Calculated properties

amorphous SiO2 with 4.1 OH per nm², reaction O-H* + Hf(NO3)4 → O-Hf(NO3)3* + HNO3 at a full inhibitor layer of acetic acid (bound by AcOH + OH* → C2H3O2* + H2O; 3.4 per nm²), less one molecule per cell,, 1.45 nm² cell
functional: r²SCAN+rVV10
remark: one patch of a glass that a learned potential made; the slab has a lower form
reacting H-O distance at the transition state (shorter of two): 1.20 Å
reacting H-O distance at the transition state (longer of two): 1.21 Å
reacting Hf-O distance at the transition state (shortest of 3): 2.12 Å
reacting Hf-O distance at the transition state (longest of 3): 3.27 Å